DFT results

We ran r2SCAN+rVV10 on a polar Pca2_1 Hf$_{0.5}$Zr$_{0.5}$O$_{2}$(111) slab between the (0001) faces of two ruthenium electrodes shorted together (6 cation planes thick, ordered alloy, hcp Ru strained to fit the film, abrupt single-domain model, polarization counted from cubic fluorite, with 1 O removed for each outermost cation at its top interface, polarized away from the top interface, planes counted from the interface that the polarization points away from) (remark: not checked against measurements) and found that its density of states at the Fermi level in cation plane 1 is 0.23 per eV per cation, its density of states at the Fermi level in cation plane 2 is 0.0093 per eV per cation, its density of states at the Fermi level in cation plane 3 is 0.00045 per eV per cation, its density of states at the Fermi level in cation plane 4 is 0.00042 per eV per cation, its density of states at the Fermi level in cation plane 5 is 0.0073 per eV per cation and its density of states at the Fermi level in cation plane 6 is 0.15 per eV per cation. We ran r2SCAN+rVV10 on a tetragonal PbTiO$_{3}$(001) thin film (space group P4mm) with platinum (001) top and bottom electrodes shorted together (16 cation planes thick, ending in TiO2 below and PbO above, fcc Pt strained to fit the film, abrupt single-domain model, polarized toward the top interface, planes counted from the interface that the polarization points away from) (remark: not checked against measurements) and found that its density of states at the Fermi level in cation plane 1 is 0.038 per eV per cation, its density of states at the Fermi level in cation plane 2 is 0.0033 per eV per cation, its density of states at the Fermi level in cation plane 3 is 0.00088 per eV per cation, its density of states at the Fermi level in cation plane 4 is 7.1e-05 per eV per cation, its density of states at the Fermi level in cation plane 5 is 2.4e-05 per eV per cation and its density of states at the Fermi level in cation plane 6 is 4.8e-06 per eV per cation. We ran r2SCAN+rVV10 on ferroelectric orthorhombic (Pca2_1) HfO$_{2}$(001) sandwiched between short-circuited Si-terminated NiSi$_{2}$(001) electrodes (8 cation planes thick, fluorite-type NiSi2 strained to fit the film, abrupt single-domain model, polarization counted from cubic fluorite, planes counted from the interface that the polarization points away from) (remark: not checked against measurements; the electrode is strained by up to 6.7%; an electrode reconstructed) and found that its density of states at the Fermi level in cation plane 1 is 0.062 per eV per cation, its density of states at the Fermi level in cation plane 2 is 0.0032 per eV per cation, its density of states at the Fermi level in cation plane 3 is 0.00021 per eV per cation, its density of states at the Fermi level in cation plane 4 is 2.4e-05 per eV per cation, its density of states at the Fermi level in cation plane 5 is 7e-05 per eV per cation and its density of states at the Fermi level in cation plane 6 is 0.00092 per eV per cation. We ran r2SCAN+rVV10 on a shorted capacitor of wurtzite AlN (0001) between Cu(111) electrodes (8 cation planes thick, fcc Cu strained to fit the film, abrupt single-domain model, planes counted from the interface that the polarization points away from) (remark: not checked against measurements) and found that its density of states at the Fermi level in cation plane 1 is 0.0023 per eV per cation, its density of states at the Fermi level in cation plane 2 is 0.00058 per eV per cation, its density of states at the Fermi level in cation plane 3 is 6.2e-05 per eV per cation, its density of states at the Fermi level in cation plane 4 is 1.4e-05 per eV per cation, its density of states at the Fermi level in cation plane 5 is 6e-05 per eV per cation and its density of states at the Fermi level in cation plane 6 is 0.00055 per eV per cation. When a polar Pca2_1 Hf$_{0.5}$Zr$_{0.5}$O$_{2}$(001) slab between the (110) faces of two molybdenum electrodes shorted together (8 cation planes thick, ordered alloy, at -1% biaxial strain, bcc Mo strained to fit the film, abrupt single-domain model, polarization counted from cubic fluorite, planes counted from the interface that the polarization points away from) is calculated with r2SCAN+rVV10 (remark: not checked against measurements), the density of states at the Fermi level in cation plane 1 is 0.076 per eV per cation, the density of states at the Fermi level in cation plane 2 is 0.0049 per eV per cation, the density of states at the Fermi level in cation plane 3 is 0.00022 per eV per cation, the density of states at the Fermi level in cation plane 4 is 1.6e-05 per eV per cation, the density of states at the Fermi level in cation plane 5 is 3.4e-05 per eV per cation and the density of states at the Fermi level in cation plane 6 is 0.00046 per eV per cation. When a shorted capacitor of polar (Pca21) Hf0.5Zr0.5O2 (001) between Pd(111) electrodes (8 cation planes thick, ordered alloy, fcc Pd strained to fit the film, abrupt single-domain model, polarization counted from cubic fluorite, planes counted from the interface that the polarization points away from) is calculated with r2SCAN+rVV10 (remark: not checked against measurements; the electrode is strained by up to 5.4%), the density of states at the Fermi level in cation plane 1 is 0.055 per eV per cation, the density of states at the Fermi level in cation plane 2 is 0.0028 per eV per cation, the density of states at the Fermi level in cation plane 3 is 0.00022 per eV per cation, the density of states at the Fermi level in cation plane 4 is 1.6e-05 per eV per cation, the density of states at the Fermi level in cation plane 5 is 3.5e-05 per eV per cation and the density of states at the Fermi level in cation plane 6 is 0.00044 per eV per cation. We ran r2SCAN+rVV10 on a tetragonal PbTiO$_{3}$(001) thin film (space group P4mm) with vanadium (001) top and bottom electrodes shorted together (17 cation planes thick, ending in PbO, bcc V strained to fit the film, abrupt single-domain model, planes counted from the interface that the polarization points away from) (remark: not checked against measurements; the electrode is strained by up to 7.9%) and found that its density of states at the Fermi level in cation plane 1 is 0.072 per eV per cation, its density of states at the Fermi level in cation plane 2 is 0.18 per eV per cation, its density of states at the Fermi level in cation plane 3 is 0.0047 per eV per cation, its density of states at the Fermi level in cation plane 4 is 0.049 per eV per cation, its density of states at the Fermi level in cation plane 5 is 0.00076 per eV per cation and its density of states at the Fermi level in cation plane 6 is 0.035 per eV per cation. We ran r2SCAN+rVV10 on a wurtzite-phase Ga$_{0.67}$Sc$_{0.33}$N (0001) layer between two grounded N-terminated WN (0001) contacts (8 cation planes thick, ordered alloy with zigzag chains of the rarer cation, NiAs-type WN strained to fit the film, abrupt single-domain model, planes counted from the interface that the polarization points away from) (remark: not checked against measurements; an electrode reconstructed) and found that its density of states at the Fermi level in cation plane 1 is 0.017 per eV per cation, its density of states at the Fermi level in cation plane 2 is 0.010 per eV per cation, its density of states at the Fermi level in cation plane 3 is 0.0027 per eV per cation, its density of states at the Fermi level in cation plane 4 is 0.0011 per eV per cation, its density of states at the Fermi level in cation plane 5 is 0.00081 per eV per cation and its density of states at the Fermi level in cation plane 6 is 0.0012 per eV per cation. When the short-circuited TiN(111)/Pca2_1-Hf$_{0.5}$Zr$_{0.5}$O$_{2}$(001)/TiN(111) heterostructure with each electrode terminated by its Ti plane (8 cation planes thick, ordered alloy, rock-salt TiN strained to fit the film, abrupt single-domain model, polarization counted from cubic fluorite, polarized from bottom to top, with one O vacancy between cation planes 7 and 8 from the bottom, on a site that is threefold in the bulk, one per 79 Å², neutral cell, planes counted from the interface that the polarization points away from) is calculated with r2SCAN+rVV10 (remark: not checked against measurements; the film became distorted at an interface), the density of states at the Fermi level in cation plane 1 is 0.23 per eV per cation, the density of states at the Fermi level in cation plane 2 is 0.013 per eV per cation, the density of states at the Fermi level in cation plane 3 is 0.0018 per eV per cation, the density of states at the Fermi level in cation plane 4 is 0.00043 per eV per cation, the density of states at the Fermi level in cation plane 5 is 0.0021 per eV per cation and the density of states at the Fermi level in cation plane 6 is 0.020 per eV per cation. We ran r2SCAN+rVV10 on a shorted capacitor of wurtzite Al0.67Sc0.33N (0001) between Pt(111) electrodes (10 cation planes thick, ordered alloy with zigzag chains of the rarer cation, fcc Pt strained to fit the film, abrupt single-domain model, planes counted from the interface that the polarization points away from) (remark: not checked against measurements) and found that its density of states at the Fermi level in cation plane 1 is 0.022 per eV per cation, its density of states at the Fermi level in cation plane 2 is 0.0027 per eV per cation, its density of states at the Fermi level in cation plane 3 is 0.00034 per eV per cation, its density of states at the Fermi level in cation plane 4 is 5.3e-05 per eV per cation, its density of states at the Fermi level in cation plane 5 is 2e-05 per eV per cation and its density of states at the Fermi level in cation plane 6 is 3.7e-05 per eV per cation. When a wurtzite-phase Al$_{0.75}$Sc$_{0.25}$N (0001) layer between two grounded B-terminated ZrB$_{2}$ (0001) contacts (8 cation planes thick, ordered alloy with zigzag chains of the rarer cation, AlB2-type ZrB2 strained to fit the film, abrupt single-domain model, planes counted from the interface that the polarization points away from) is calculated with r2SCAN+rVV10 (remark: not checked against measurements), the density of states at the Fermi level in cation plane 1 is 0.0072 per eV per cation, the density of states at the Fermi level in cation plane 2 is 0.00033 per eV per cation, the density of states at the Fermi level in cation plane 3 is 2.8e-05 per eV per cation, the density of states at the Fermi level in cation plane 4 is 8.4e-06 per eV per cation, the density of states at the Fermi level in cation plane 5 is 4.5e-05 per eV per cation and the density of states at the Fermi level in cation plane 6 is 0.00029 per eV per cation. When polar o-phase (Pca21) Hf$_{0.5}$Zr$_{0.5}$O$_{2}$(001) with RhAl(110) top and bottom contacts shorted together (8 cation planes thick, ordered alloy, CsCl-type RhAl strained to fit the film, abrupt single-domain model, polarization counted from cubic fluorite, planes counted from the interface that the polarization points away from) is calculated with r2SCAN+rVV10 (remark: not checked against measurements), the density of states at the Fermi level in cation plane 1 is 0.047 per eV per cation, the density of states at the Fermi level in cation plane 2 is 0.0020 per eV per cation, the density of states at the Fermi level in cation plane 3 is 0.00017 per eV per cation, the density of states at the Fermi level in cation plane 4 is 1.6e-05 per eV per cation, the density of states at the Fermi level in cation plane 5 is 3.2e-05 per eV per cation and the density of states at the Fermi level in cation plane 6 is 0.00038 per eV per cation. We ran r2SCAN+rVV10 on the short-circuited MoN(0001)/Pca2_1-ZrO$_{2}$(001)/MoN(0001) heterostructure with each electrode terminated by its Mo plane (film thickness 8 cation planes, NiAs-type MoN electrodes strained to the film, sharp interfaces, single domain, cubic fluorite reference for P, plane index increasing in the direction of P) (remark: not checked against measurements; the electrode is strained by up to 7.6%) and found that its density of states at the Fermi level in cation plane 1 is 0.049 per eV per cation, its density of states at the Fermi level in cation plane 2 is 0.0036 per eV per cation, its density of states at the Fermi level in cation plane 3 is 0.00022 per eV per cation, its density of states at the Fermi level in cation plane 4 is 1.4e-05 per eV per cation, its density of states at the Fermi level in cation plane 5 is 4.9e-05 per eV per cation and its density of states at the Fermi level in cation plane 6 is 0.00033 per eV per cation. When polar o-phase (Pca21) Hf$_{0.5}$Zr$_{0.5}$O$_{2}$(001) with RuAl(110) top and bottom contacts shorted together (8 cation planes thick, ordered alloy, CsCl-type RuAl strained to fit the film, abrupt single-domain model, polarization counted from cubic fluorite, polarized from bottom to top, with one O moved from the film's outermost layer into the electrode at the bottom interface, one per 79 Å², neutral cell, planes counted from the interface that the polarization points away from) is calculated with r2SCAN+rVV10 (remark: not checked against measurements), the density of states at the Fermi level in cation plane 1 is 0.065 per eV per cation, the density of states at the Fermi level in cation plane 2 is 0.0031 per eV per cation, the density of states at the Fermi level in cation plane 3 is 0.00021 per eV per cation, the density of states at the Fermi level in cation plane 4 is 2.1e-05 per eV per cation, the density of states at the Fermi level in cation plane 5 is 4e-05 per eV per cation and the density of states at the Fermi level in cation plane 6 is 0.00045 per eV per cation. We ran r2SCAN+rVV10 on a shorted capacitor of (0001)-oriented wurtzite-type AlN with (001)-oriented, SrO-terminated SrNbO$_{3}$ electrodes (8 cation planes thick, cubic perovskite SrNbO3 strained to fit the film, abrupt single-domain model, planes counted from the interface that the polarization points away from) (remark: not checked against measurements; the electrode is strained by up to 5.7%; an electrode reconstructed) and found that its density of states at the Fermi level in cation plane 1 is 1.5e-05 per eV per cation, its density of states at the Fermi level in cation plane 2 is 3.2e-06 per eV per cation, its density of states at the Fermi level in cation plane 3 is 5.4e-06 per eV per cation, its density of states at the Fermi level in cation plane 4 is 2.9e-05 per eV per cation, its density of states at the Fermi level in cation plane 5 is 0.00032 per eV per cation and its density of states at the Fermi level in cation plane 6 is 0.0015 per eV per cation. We ran r2SCAN+rVV10 on a shorted capacitor of wurtzite Al0.67Sc0.33N (0001) between Al(111) electrodes (6 cation planes thick, ordered alloy with zigzag chains of the rarer cation, fcc Al strained to fit the film, abrupt single-domain model, planes counted from the interface that the polarization points away from) (remark: not checked against measurements; an electrode reconstructed) and found that its density of states at the Fermi level in cation plane 1 is 0.029 per eV per cation, its density of states at the Fermi level in cation plane 2 is 0.0038 per eV per cation, its density of states at the Fermi level in cation plane 3 is 0.00079 per eV per cation, its density of states at the Fermi level in cation plane 4 is 0.0014 per eV per cation, its density of states at the Fermi level in cation plane 5 is 0.0084 per eV per cation and its density of states at the Fermi level in cation plane 6 is 0.069 per eV per cation.